Calculated properties

film of TaB$_{2}$ (10$\bar{1}$1) (P6/mmm) on KBr (110) (Fm$\bar{3}$m) / r²SCAN+rVV10 / shortest nearest-neighbor distance across the interface: 2.94 Å / interface dipole: 1.38 eV
Fm-3m Pt(100) on P4/nmm ThOS(001) / r²SCAN+rVV10 / shortest nearest-neighbor distance across the interface: 2.35 Å / interface dipole: 0.784 eV
NbBO$_{4}$ (100) (I4$_{1}$/amd)/CuGaSe$_{2}$ (101) (I$\bar{4}$2d) heterostructure / r²SCAN+rVV10 with HSE06 band edges / valence band offset (film relative to the substrate): -3.27 eV / conduction band offset (film relative to the substrate): -0.333 eV
Au$_{3}$LaCa$_{2}$ (P2$_{1}$/m, no. 11) / DFT (r2SCAN) / ΔE$_{f}$: -0.86 eV per atom
Cu (001) on top of tetragonal zirconia-type ZrO$_{2}$ (101) / r²SCAN+rVV10 with HSE06 band edges / electron barrier height: 1.61 eV [lab value: Cu on ZrO2: Schottky barrier for electrons 3.25 eV (ALD film on (100) Si, internal photoemission)]
film of YNi$_{2}$ (111) (Fd$\bar{3}$m) on Al (111) (Fm$\bar{3}$m) / r²SCAN+rVV10 / work of separation: 3.47 J m-2 / shortest nearest-neighbor distance across the interface: 2.35 Å / work function of the film minus that of the substrate: -0.428 eV
InY$_{3}$O$_{6}$ (R$\bar{3}$, no. 148) / DFT (r2SCAN) / bulk modulus B: 153 GPa
TiNBr/SiH heterobilayer / r²SCAN+rVV10 with HSE06 band edges (remark: unreliable, as it has next to no gap; this method failed a lab check: barrier for holes) / valence band offset (bottom layer relative to the top layer): 1.06 eV
Im-3m Ta(110) on P212121 BaGeO3(001), fit 2 / r²SCAN+rVV10 (remark: this method failed a lab check: work of separation) / work of separation: 1.08 J m-2
Pmmn CuTe(001) on P-3m1 CaMg2Sb2(0001) / r²SCAN+rVV10 / shortest nearest-neighbor distance across the interface: 2.96 Å / interface dipole: 0.512 eV
film of Mo$_{5}$Si$_{3}$ (110) (I4/mcm) on W$_{5}$Si$_{3}$ (110) (I4/mcm) / r²SCAN+rVV10 / work of separation: 5.61 J m-2 / shortest nearest-neighbor distance across the interface: 2.51 Å / work function of the film minus that of the substrate: 0.187 eV
GaAsSb (Sb content 37.5%)/InGaAs (In content 43.75%) (substrate: InP(001)) / HSE06 with spin–orbit coupling / conduction band offset (second layer relative to the first layer): -0.340 eV / valence band offset (first layer relative to the second layer): 0.331 eV / theoretical band gap of the first layer: 0.637 eV / theoretical band gap of the second layer: 0.627 eV
film of SrPd$_{5}$ (0001) (P6/mmm) on SiGe (110) (F$\bar{4}$3m) / r²SCAN+rVV10 / shortest nearest-neighbor distance across the interface: 2.25 Å / interface dipole: -0.00914 eV
CdI$_{2}$/PtTe$_{2}$ heterobilayer / HSE06 with r²SCAN's spin-orbit shift / theoretical band gap of the bottom layer: 0.646 eV / theoretical band gap of the top layer: 3.12 eV
a-HfO$_{2}$ with a MoPt metal gate / DFT (r2SCAN) (remark: a learned potential made the glass; this method failed a lab check: effective work function on HfO₂) / eWF: 4.25 eV
BaTiO$_{3}$ (11$\bar{2}$0) (R3m)/BP (110) (F$\bar{4}$3m) heterostructure / r²SCAN+rVV10 with HSE06 band edges / valence band offset (film relative to the substrate): -2.97 eV / conduction band offset (film relative to the substrate): -1.26 eV